Crystal, System, Method, Remark, Activation barrier (from the adsorbed state) [eV], Transition-state energy (relative to the separated reactants) [eV]
a-SiO2 (4.1 OH/nm²), "reaction O-H* + SiH3(nBu) → O-SiH2(nBu)* + H2 (SiH3(nBu) = butylsilane), 1.45 nm² surface unit cell", r²SCAN+rVV10, this method missed its lab check on barriers; one patch of a glass that a learned potential made; the slab has a lower form, 1.48, 0.77